| formula | symmetry | case | method | remark | result |
|---|---|---|---|---|---|
| WTeO6 | P4/mmm | - | PBEsol | doubtful | c 3.795 Å |
| ordered Si0.5Ge0.5 | P3m1 | -1% biaxial strain in the (10-10) plane | PBEsol | - | c 9.521 Å; mass density 3.955 g cm⁻³; avg. NN distance rNN 2.375 Å; min. Si–1NN distance 2.339 Å; longest Si–neighbour distance in the first coordination sphere 2.403 Å; strain along the (10-10) plane normal 0.540 % |